## monoclinic PdPtTe<sub>4</sub>(001) slab (P2<sub>1</sub>/c), 6.6 Å slab
PBE results
ionization energy: 4.33 eV

## orthorhombic ditantalum pentoxide (Ta<sub>2</sub>O<sub>5</sub>) (Pmmn), nitrogen-for-oxygen substitution (site 3 of 3), x_N = 5%
PBEsol results
lattice constant a: 3.839 Å
lattice constant b: 13.09 Å
lattice constant c: 3.872 Å
mean distance from the doped site to its 2 nearest neighbours: 1.937 Å
change in volume per atom: 0.549 %

## RbO (Immm), (100) surface, 6.2 Å film
WC results
ionization energy: 2.04 eV

## NbWHf2O8 (Pm)
LDA results
formation energy: -3.19 eV/atom

## trigonal GaInPAs (P3m1), neutral antisite gallium on the arsenic sublattice (next to 3 Ga and 1 In), supercell size: 32 atoms
PBE results
mean outward shift of the defect site's first shell of neighbours: 0.010 Å
largest shift of a host atom: 0.058 Å

## BiBr3 (C2/m)
PBE+D3(BJ) results
formation energy: -0.97 eV/atom
lab value: BiBr3 (P21/c): formation enthalpy -66 kcal/mol (298 K)

## ordered Ta<sub>0.5</sub>Nb<sub>0.5</sub>S<sub>2</sub>, free-standing 2D crystal
BLYP results
remark: doubtful
density of states within about 0.4 eV of the Fermi level: 0.675 states/eV per atom

## tetragonal niobium(III) nitride (NbN) (I4<sub>1</sub>md), (110) face, 7.1 Å slab
r2SCAN results
surface energy: 2.96 J/m2

## rhombohedral AlInSc<sub>2</sub>O<sub>6</sub> (R3), neutral missing scandium atom (site 1 of 2), supercell size: 40 atoms
LDA results
net spin moment of the cell: 3 μB
largest spin moment on one atom: 0.532 μB

## Au2In3Sn (R3m), (11-20) surface, 4.6 Å film
PBEsol results
work function: 4.29 eV

## trigonal Si<sub>2</sub>CGe(11-20) slab (P3m1), 6.9 Å slab
PBEsol results
remark: doubtful: the gap is so narrow that the bands may be crossed or inverted
calculated smallest direct gap: 0.432 eV

## trigonal Nb<sub>3</sub>TaS<sub>4</sub>Se<sub>4</sub> (P3m1), neutral missing niobium atom (site 1 of 3), supercell size: 36 atoms, reference: pure elements
r²SCAN+D3(BJ)-ATM results
remark: doubtful: it includes the strain energy of another functional's geometry
formation energy: 5.48 eV

## monoclinic Mo<sub>2</sub>NbZr<sub>3</sub>N<sub>6</sub> (Cm)
r2SCAN results
density of states within about 0.4 eV of the Fermi level: 0.231 states/eV per atom

## ZrTeSe, free-standing 2D crystal
PBEsol results
work function: 5.05 eV

## monoclinic Mo<sub>4</sub>S<sub>3</sub>Se<sub>4</sub>Te (Pm), neutral missing selenium atom (site 1 of 4), supercell size: 24 atoms, reference: pure elements
PET-OMat-S+D3(BJ) (machine-learned potential) results
formation energy: 2.95 eV

## CuGaAl (F-43m), (110) surface, 8.1 Å film
PBEsol results
work function: 4.71 eV